[PBEsol] Pd2Al3 [P-3m1], N at a vacancy of Pd near Pd on Al's site, replacing one 2d Al atom (remark: not checked against measurements): formation energy relative to that of interstitial N next to a vacancy of Al, vacancy on the 2d Al site, in a hole beside the vacant site = -0.76 eV